{"formula": "(1 0 0)-oriented Cs2SCl4Br2 surface", "sg": "I4/mmm, no. 139", "case": "11.1 Å film", "xc": "HSE03", "calculated bandgap energy [eV]": 2.75}
{"formula": "(10-11)-oriented hexalithium uranate surface", "sg": "R-3m, no. 166", "case": "10.3 Å film", "xc": "r²SCAN+SOC", "calculated bandgap energy [eV]": 2.10}
{"formula": "TaNbCrFe", "sg": "P4mm", "case": "(110) surface, 8.6 Å film", "xc": "HISS", "calculated bandgap energy [eV]": 0.00}
{"formula": "LaGaTeS", "sg": "Pm, no. 6", "xc": "HSE", "calculated bandgap energy [eV]": 1.76}
{"formula": "(0 0 1)-oriented InSeO3F surface", "sg": "P-1, no. 2", "case": "19.6 Å film", "xc": "sX-LDA", "calculated bandgap energy [eV]": 4.18}
{"formula": "ordered Cu2ZnSi0.5Ge0.5Se4", "sg": "Amm2, no. 38", "xc": "HSE", "calculated bandgap energy [eV]": 1.01}
{"formula": "ZrTi2V2N5 (zirconium titanium vanadium nitride)", "sg": "I4/mmm, no. 139", "case": "(1 1 0)-oriented surface, 4.2 Å film", "xc": "HSE", "calculated bandgap energy [eV]": 0.00}
{"formula": "ZrNb2VN4 (zirconium niobium vanadium nitride)", "sg": "Imm2, no. 44", "case": "(1 0 0)-oriented surface, 5.9 Å film", "xc": "r²SCAN+SOC", "calculated bandgap energy [eV]": 0.00}